First-principles data

Compound	Space group	Method	Result
orthorhombic FeGaNiO4	Imma	r²SCAN+U	rms displacement along one axis at 298 K (Ni) 0.062 Å; rms displacement along one axis at 298 K (Fe) 0.061 Å; rms displacement along one axis at 298 K (Ga) 0.061 Å; rms displacement along one axis at 298 K (O) 0.069 Å
CaGaF5	C2/c	r2SCAN meta-GGA	rms displacement along one axis at 298 K (Ca) 0.086 Å; rms displacement along one axis at 298 K (Ga) 0.077 Å; rms displacement along one axis at 298 K (F) 0.139 Å
tetragonal AgInMn2Te4	I-42m	r²SCAN+rVV10	rms displacement along one axis at 298 K (Ag) 0.178 Å; rms displacement along one axis at 298 K (Mn) 0.145 Å; rms displacement along one axis at 298 K (In) 0.137 Å; rms displacement along one axis at 298 K (Te) 0.135 Å
orthorhombic BaCaMnTe3	Pnma	r²SCAN+rVV10	rms displacement along one axis at 298 K (Ba) 0.120 Å; rms displacement along one axis at 298 K (Ca) 0.139 Å; rms displacement along one axis at 298 K (Mn) 0.120 Å; rms displacement along one axis at 298 K (Te) 0.121 Å
Sr3CoScO6	R-3c	r²SCAN+U	rms displacement along one axis at 298 K (Sr) 0.070 Å; rms displacement along one axis at 298 K (Co) 0.055 Å; rms displacement along one axis at 298 K (Sc) 0.060 Å; rms displacement along one axis at 298 K (O) 0.075 Å
tetragonal B2C2Er	P4/mbm	r2SCAN meta-GGA	rms displacement along one axis at 298 K (Er) 0.062 Å; rms displacement along one axis at 298 K (B) 0.065 Å; rms displacement along one axis at 298 K (C) 0.064 Å
monoclinic Ba2CuO8P2	C2/m	r2SCAN meta-GGA	rms displacement along one axis at 298 K (Ba) 0.091 Å; rms displacement along one axis at 298 K (Cu) 0.085 Å; rms displacement along one axis at 298 K (P) 0.084 Å; rms displacement along one axis at 298 K (O) 0.109 Å
HfTi5N5	C2/m	r2SCAN meta-GGA	rms displacement along one axis at 298 K (Hf) 0.048 Å; rms displacement along one axis at 298 K (Ti) 0.058 Å; rms displacement along one axis at 298 K (N) 0.059 Å